Computed values

HSE06@PBE run on antifluorite Li₂O, (1 1 1) facet, 13.2 Å slab finished: computed VBM–CBM gap = 4.32 eV [lab value: bulk Li2O (Fm-3m): band gap 8.0 eV (single crystal)]